## reaction Pt(CH3)2(Cp)* → Pt(CH3)2* + (Cp)* on Pt(111)
harmonic transition-state theory on RPBE//rev-vdW-DF2 results
remark: an adsorbate's ring lies on the surface, and has nearly left its metal
log₁₀ of the forward rate constant k_f (s⁻¹) at 200 °C: 10.3
log₁₀ of the forward rate constant k_f (s⁻¹) at 300 °C: 10.9
log₁₀ of the forward rate constant k_f (s⁻¹) at 400 °C: 11.3

## a shorted capacitor of polar (Pca21) ZrO2 (111) between Ru(0001) electrodes, 6 cation planes thick, hcp Ru strained to fit the film, abrupt single-domain model, polarization counted from cubic fluorite, with 1/2 H added for each outermost cation at its top interface, polarized toward the top interface
r²SCAN+rVV10 results
remark: not checked against measurements; includes any change in the interface's reconstruction
energy change from the stoichiometric interface, relative to H2 at 0 K, uncorrected: -0.59 eV per H added

## amorphous indium gallium zinc oxide with an atomic ratio of In:Ga:Zn = 1:3:2, nearest metal to an H on metal at interstitial H (charge -1)
HSE06 ΔSCF on r²SCAN geometries results
remark: not checked against measurements; a learned potential made the glass; without the cell's charged background, about 0.2 eV higher per unit of positive charge; some sites aren't minima in HSE06; some sites include a lasting rearrangement of the glass; most sites probably have a lower form
Zn 2p BE shift vs. the defect-free film's Zn mean (average of 14 Zn sites): -0.06 eV
Zn 2p BE shift vs. the defect-free film's Zn mean (lowest of 14 Zn sites): -0.43 eV
maximum ΔE_B(Zn 2p) over 14 Zn-occupied sites, referenced to the mean for Zn in the defect-free film: 0.29 eV
average Zn 2p BE shift for the 11 sites with 3 O and 1 H nearest neighbors (vs. the Zn mean in the defect-free film): 0.00 eV
average Zn 2p BE shift for the 3 sites with 4 O and 1 H nearest neighbors (vs. the Zn mean in the defect-free film): -0.28 eV

## pristine (0001) facet of Co, ordered monolayer of the carboxylic acid C8H8O2 (R-COOH → RCOO* + ½ H2, R = benzyl), surface density 3.81 molecules per nm², 2 in each cell
optB88-vdW on rev-vdW-DF2 geometries results
remark: not checked against measurements
ΔE_rxn per molecule (vs uncoated surface + gas, negative if favourable): -1.76 eV

## indium gallium oxide (amorphous, 2 In per 1 Ga), Ga atom (with a share of the trapped electrons; neighbours O at 1.87, 1.91 and 1.93 Å; nearest metal In at 2.93 Å; 1.49 Å from the defect) at an O vacancy (charge 0; the missing O was bonded to 1 In and 2 Ga; nearest metals Ga at 1.5 Å, In at 2.1 Å, Ga at 2.1 Å, In at 3.0 Å and In at 3.5 Å)
DFT-r2SCAN results
remark: not checked against measurements; a learned potential made the glass; with the core hole its sign may differ
initial-state chemical shift of the Ga 1s binding energy from its mean in the defect-free film: 0.10 eV
Ga 1s binding energy shift in the initial-state approximation, relative to the same atom without the defect: 0.30 eV

## Au in Fm-3m, free-standing 1.19 nm thick (111) film, 5-atomic-layer slab, ordered O adsorption on the top side at a coverage of 6.8 × 10¹⁴ atoms/cm², conduction along [1-21] at 300 K
PBEsol on rescaled r²SCAN geometries results
remark: not checked against measurements; partly reconstructed from the ideal cut
G_ball/W (ΔE_F = -0.2 eV): 9.76 G₀/nm
G_ball/W (ΔE_F = -0.1 eV): 9.66 G₀/nm
G_ball/W (ΔE_F = +0.1 eV): 9.07 G₀/nm
G_ball/W (ΔE_F = +0.2 eV): 9.02 G₀/nm

## gallium zinc oxide (amorphous, 2 Ga per 1 Zn), Ga atom (neighbours O at 1.81, 1.83, 1.84 and 1.89 Å; nearest metal Ga at 3.01 Å; 4.98 Å from the defect) at an O vacancy holding one H (charge 0; as H on metal; the missing O was bonded to 2 Ga and 1 Zn; nearest metals Ga at 1.7 Å, Ga at 1.9 Å, Zn at 2.0 Å, Zn at 3.1 Å and Ga at 3.3 Å)
HSE06 on r²SCAN geometries results
remark: a learned potential made the glass; it may ionize in a larger cell; this form is never the stable one in HSE06
s-projected atomic spin population (PAW sphere): 0.008 electrons
n_p↑ − n_p↓ within the atomic PAW sphere: 0.005 electrons
local d spin magnetization in the PAW sphere: 0.001 electrons

## monoclinic HfO2, complex of a La atom occupying a Hf lattice site and an interstitial H atom, lowest formation energy configuration for each q
DFT-r2SCAN results
remark: not checked against measurements
relaxation volume at charge +1, Fermi level at the top of the valence band: 13.2 Å3
relaxation volume for q = +1, E_F at the CBM: 14.1 Å3

## Nb in Im-3m, substitutional Y atom
DFT-r2SCAN results
remark: not checked against measurements
Y defect formation energy (reference: elemental bulk Y): 1.56 eV

## gaseous Nb(tBu)F3, name: (tert-butyl)trifluoroniobium
ωB97M-V//ωB97X-D3(BJ) results
remark: not checked against measurements
adiabatic ionization energy: 7.00 eV

## cleavage of AlI3* into AlI2* and I* on the (110) face of Al/Ni-terminated NiAl predosed with 2.4 acac per square nanometre, 1.64 nm² cell, acac: acetylacetonate
harmonic transition-state theory on rev-vdW-DF2 results
remark: this method missed its lab check on clean surfaces' barriers; the saddle has no imaginary mode on a rigid slab; DFT didn't follow the whole path; may be too fast, as any rise to the separated fragments isn't counted
log10 of the reactive uptake coefficient at 300 °C, excluding site blocking by the layer: 0.0

## pristine molybdenum (110) substrate, C atom (bonded to 3 H and Zn) of intact adsorbed ZnMe2, adsorbate coverage of 0.89 per nm²
r²SCAN ΔSCF on r²SCAN+rVV10 geometries results
remark: not checked against measurements; at best metastable, as a reacted form is lower
ΔBE(C 1s) + Φ(adsorbate-free surface), relative to C coordinated to 3 H and one Zn in gaseous ZnMe2: -1.68 eV
initial-state part of the C 1s shift (relative to C bonded to 3 H and Zn in gaseous ZnMe2, after adding the adsorbate-free surface's work function): 1.21 eV
final-state (screening) part of the C 1s shift (relative to C bonded to 3 H and Zn in gaseous ZnMe2, after adding the adsorbate-free surface's work function): -2.89 eV